Computed values

Ag2B2SeTe3 (C2) was studied in PBEsol, where its calculated bandgap equals 0.9 eV.